Calculated properties

PET-OMAD-S (machine-learned potential) gives W2Mo2S5Se3 (Pm) (remark: doubtful: it includes the strain energy of another functional's geometry) an E$_{form}$ of -0.83 eV atom⁻¹.

PBE gives the (010) surface plane of orthorhombic ordered Hf$_{0.5}$Ti$_{0.5}$Si (Pmc2$_1$) (10.3 Å film) an avg. NN distance r$_{NN}$ of 2.517 Å, a z$_{max}$ − z$_{min}$ of the slab's atomic positions of 9.336 Å and a smallest interatomic separation of 2.388 Å.

MS2 gives triclinic Ga$_4$Al$_2$As$_3$P$_3$ (P1) (remark: doubtful: it includes the strain energy of another functional's geometry) a mixing energy relative to Ga$_2$AlP$_3$ and Ga$_2$AlAs$_3$ in the Cc structure of 9.321 meV/atom.

PBE+D3(BJ) gives a freestanding sheet of monoclinic Sn$_3$S$_2$Se$_4$ (Cm) (1 layer) an avg. NN distance r$_{NN}$ of 2.650 Å, a thickness between the outermost atoms of 3.262 Å, a cell parameter a of 3.767 Å and a lattice constant b of 19.55 Å.

r²SCAN gives a tin dopant on an antimony site (Sn$_\text{Sb}$) in rhombohedral GeSb$_2$Te$_4$ (R-3m) (1 in 8) a mean density of states in a window of roughly ±0.4 eV centred on E$_F$ of 0.388 states/eV per atom.

When bulk SiO2 (quartz, P3121) is measured, the band gap is 9.0 eV (approximate). HSE06@PBE gives the (001) surface plane of alpha-cristobalite SiO$_2$ (7.0 Å film) a calculated energy band gap of 5.48 eV.

PBE gives the (001) surface plane of monoclinic Ni$_2$Cu$_3$ (C2/m) (12.1 Å film) (remark: doubtful) a mean density of states in a window of roughly ±0.2 eV centred on E$_F$ of 0.938 states/eV per atom.

PBEsol predicts that a substitutional silver dopant (Ag$_\text{Mg}$) in hexagonal close-packed Mg (2.78% Ag) has a mean density of states in a window of roughly ±0.4 eV centred on E$_F$ of 0.388 states/eV per atom.

RPBE+D3 predicts that the (110) surface plane of cubic LiZnN (F-43m) (5.2 Å film) (remark: doubtful: it includes the strain energy of another functional's geometry) has an E$_{surf}$ of 1.55 J/m^2.

PBE gives the (100) surface of Si5C (Imm2) (3.5 Å film) a CBM depth below vacuum of 4.32 eV.

Experimentally, GaP (zinc-blende, F-43m) has a surface energy of 1.9 J/m² ((110) face). PBE predicts that the (10-10) surface plane of 2H-GaP (10.1 Å film) has an E$_{surf}$ of 0.64 J/m^2.

r2SCAN+D3(BJ) gives an arsenic dopant on a sulfur site (As$_\text{S}$) (site 1 of 5) in a sheet of ordered Hf$_{0.4}$Zr$_{0.6}$S$_2$ (5% As) a calculated maximum bandgap in the neighbourhood of the Fermi energy of 0.921 eV and a calculated energy gap between occupied and unoccupied states of 0.000 eV.

PET-OMat-S (machine-learned potential) predicts that Cu substituting for Zn in CdZnTi2O6 (R3) (1 in 4) has a ΔE$_{sub}$ of 2.24 eV.

PBEsol gives a neutral zirconium vacancy (V$_\text{Zr}$) in Y$_2$Zr$_2$O$_7$ pyrochlore (44-atom cell) a calculated maximum bandgap in the neighbourhood of the Fermi energy of 2.294 eV and a calculated energy gap between occupied and unoccupied states of 0.000 eV.

PBE predicts that tetragonal ordered CdTe$_{0.5}$Se$_{0.5}$ (P-4m2) has an atomic volume of 33.1 Å^3/atom.

PBE predicts that the (11-20) surface plane of hexagonal WPb$_2$ (P6$_2$22) (10.2 Å film) has a calculated energy band gap of 0.00 eV.